| Crystal | System | Method | Principal ¹⁴N hyperfine value (smallest in size) [MHz] | Principal ¹⁴N hyperfine value (middle in size) [MHz] | Principal ¹⁴N hyperfine value (largest in size) [MHz] | Core-polarization part of the isotropic ¹⁴N hyperfine coupling [MHz] |
|---|---|---|---|---|---|---|
| AlN | calcium-calcium pair (Ca<sub>Al</sub>–Ca<sub>Al</sub>), charge 0, spin 1, about C1 symmetry, nucleus: N with 3 Al at 1.90 to 1.95 Å and 1 Ca at 2.19 Å, 3.4 Å from the atom with the most spin | DFT-HSE06 | -5.58 | -5.71 | 47.5 | -17.6 |